Calculated properties

Compound, Space group, System, Theory, Result
Ba3Ag2AuBi3, Cmcm, nonmagnetic calculation, r²SCAN, formation enthalpy -0.84 eV per atom
TlAsS2, R-3m, -, GGA-PBE, net magnetization 0.00 μB/atom
CaPb2TeO6, P21/c, -, r²SCAN, volume per atom 14.3 A^3/atom
magnesium pyrosulfate (MgS2O7), P2_1, -, GGA-PBE, density 2.34 g/cm³; decomposition energy (negative if stable) -68 meV per atom; crystal binding energy relative to isolated atoms 4.58 eV per atom